Computed values

Calculations on Ca4AuSnN2 (Amm2) with DFT (r2SCAN) yield an EFG tensor eigenvalue V_zz for Au of -43.2 ×10²¹ V/m², an asymmetry parameter of the electric field gradient at Au of 0.09, a magnitude of e²qQ/h at the Au site of 571 MHz and a highest ν_NQR(Au) of 286 MHz. Calculations on Sr2IrPt3Ga4 (P-4m2) with DFT (r2SCAN) yield an EFG tensor eigenvalue V_zz for Ir of 14.3 ×10²¹ V/m² and an asymmetry parameter of the electric field gradient at Ir of 0.00. With DFT (r2SCAN), we obtain for Sc₃Pt₂AuIn₃ (P-62m) an EFG tensor eigenvalue V_zz for Pt of 38.1 ×10²¹ V/m² and an asymmetry parameter of the electric field gradient at Pt of 0.00. Calculations on BaAuSn₃ (I4mm) with DFT (r2SCAN) yield an EFG tensor eigenvalue V_zz for Au of -3.39 ×10²¹ V/m² and an asymmetry parameter of the electric field gradient at Au of 0.00. With r2SCAN+rVV10, we obtain for Rb₂Au₂UTe₄ (C2/m) an EFG tensor eigenvalue V_zz for Au of 39.3 ×10²¹ V/m² and an asymmetry parameter of the electric field gradient at Au of 0.29. Calculations on LaPd₂Au (R-3m) with DFT (r2SCAN) yield an EFG tensor eigenvalue V_zz for Au of 28.7 ×10²¹ V/m², an asymmetry parameter of the electric field gradient at Au of 0.00, a magnitude of e²qQ/h at the Au site of 380 MHz and a highest ν_NQR(Au) of 190 MHz. With DFT (r2SCAN), we obtain for Ni₂PtGe (Cmcm) an EFG tensor eigenvalue V_zz for Pt of -2.26 ×10²¹ V/m² and an asymmetry parameter of the electric field gradient at Pt of 0.42. Calculations on ScPt₇Si₂ (I4/mmm) with DFT (r2SCAN) yield an EFG tensor eigenvalue V_zz for Si of 0.38 ×10²¹ V/m². With r2SCAN+rVV10, we obtain for CsCaHgCl₅ (C2/c) an EFG tensor eigenvalue V_zz for Hg of -11.6 ×10²¹ V/m², an asymmetry parameter of the electric field gradient at Hg of 0.60, a magnitude of e²qQ/h at the Hg site of 109 MHz and a highest ν_NQR(Hg) of 57.6 MHz. Calculations on Cs₂Hg₂PtBr₈ (C2/m) with r2SCAN+rVV10 yield an EFG tensor eigenvalue V_zz for Hg of -46.7 ×10²¹ V/m² and an asymmetry parameter of the electric field gradient at Hg of 0.28. With DFT (r2SCAN), we obtain for CaPtAl₄ (Cmcm) an EFG tensor eigenvalue V_zz for Pt of 7.13 ×10²¹ V/m² and an asymmetry parameter of the electric field gradient at Pt of 0.28. Calculations on Sr₆PtAu₂ (Pnnm) with DFT (r2SCAN) yield an EFG tensor eigenvalue V_zz for Pt of -2.86 ×10²¹ V/m², an asymmetry parameter of the electric field gradient at Pt of 0.29, an EFG tensor eigenvalue V_zz for Au of 4.59 ×10²¹ V/m², an asymmetry parameter of the electric field gradient at Au of 0.47, a magnitude of e²qQ/h at the Au site of 60.7 MHz and a highest ν_NQR(Au) of 31.5 MHz.